{"formula": "CH adsorbate on Ru(0001)", "xc": "rev-vdW-DF2", "closest C(ads)–Ru(surf) contact [Å]": 2.01, "d_C–H of the adsorbed species [Å]": 1.10}